DFT results

SSe3TaW (P-3m1, trigonal), external pressure of 2 GPa | r2SCAN+D3(BJ) | dilatation ΔV/V: -3.826 %
Pd2Se3 (R-3m, rhombohedral), external pressure of 2 GPa | r2SCAN+rVV10 | dilatation ΔV/V: -2.260 %
Ga7InSe6Te2 (P3m1, trigonal), external pressure of 2 GPa | r2SCAN+D3(BJ) | dilatation ΔV/V: -5.566 %
F2O (Pnma, orthorhombic), external pressure of 8 GPa | r2SCAN+D3(BJ) (remark: doubtful: the pseudopotential, basis or grid may have caused an error) | dilatation ΔV/V: -23.92 %
CSc2 (P-3m1, trigonal), external pressure of 16 GPa | r2SCAN meta-GGA | dilatation ΔV/V: -14.01 %
Cu6Ge (R-3m, rhombohedral), external pressure of 6 GPa | r2SCAN meta-GGA | dilatation ΔV/V: -3.595 %
Cr3Hf2N6Nb (P3m1, trigonal), external pressure of 10 GPa | DFT (PBEsol) | dilatation ΔV/V: -3.422 %
Rb4PtAs2 (R-3m), at 4.5 GPa | r2SCAN meta-GGA | dilatation ΔV/V: -17.14 %
HfN7Zr6 (R-3m, rhombohedral), external pressure of 6 GPa | r2SCAN meta-GGA | dilatation ΔV/V: -2.136 %
VPt2S6 (P-3m1), at 4 GPa | rev-vdW-DF2 | dilatation ΔV/V: -7.300 %
ordered ZnS0.5Se0.5 (R3m, rhombohedral), external pressure of 1.5 GPa | r2SCAN meta-GGA | dilatation ΔV/V: -1.975 %
C38H40Cl6N6O2S2 (P-1, triclinic), external pressure of 0.5 GPa | rVV10 | dilatation ΔV/V: -3.441 %
Ga4Si2TeSe (I-4), at 1 GPa | HSE06 hybrid DFT | dilatation ΔV/V: -1.643 %
Lu2CCl2 (R-3m), at 2 GPa | HSE06+D3 | dilatation ΔV/V: -5.138 %
Ca2Sr2SiGe (P-4m2), at 1.5 GPa | HSE06 hybrid DFT | dilatation ΔV/V: -3.956 %
MoSe2 (P-6m2, hexagonal), external pressure of 0.5 GPa | HSE06+D3 | dilatation ΔV/V: -1.544 %